ωB97M-V/SMD//B3LYP-D4 predicts that the aqueous cleavage of the Si-H bond of Si(OH)3-H by OH⁻ with N(CH3)4⁺ (3 further explicit waters, etchant at 1 mol/L, its parts already together, an alternative to the lowest path found, associative path) (remark: this method missed its lab check) has a Gibbs energy barrier at 25 °C (largest rise from the reactants or any minimum reached first) of 53.8 kJ/mol.
rev-vdW-DF2 gives CH3CH2O* on tmm-precovered Ru(0001) (2.9 tmm/nm²) (1.02 nm² cell, tmm: trimethylenemethane) (remark: this method missed its lab check on clean surfaces) a formation energy (against CH4(g), H2O(g) and H2(g)) of 1.35 eV and a change in adsorption energy from the clean surface (positive if weaker) of 0.64 eV.